A Cl atom (in Cl3Ti; bonded to Ti; one of 2 alike) of the adsorbed product of the step O-H* + TiCl4 → O-TiCl3* + HCl on a-InGaZnO4 (6.9 OH/nm²) (coverage 0.86 × 10¹⁴ cm⁻²) was studied in HSE06 ΔSCF on r2SCAN+rVV10 geometries (remark: its lab check passed, but had no case like this; one small patch, and a learned potential made the glass; the surface is metastable, as it has a lower form; the product may have lower forms), where its BE(Cl 2p3/2) relative to E_vac of the surface prior to adsorption (single-line experimental calibration) equals 203.53 eV.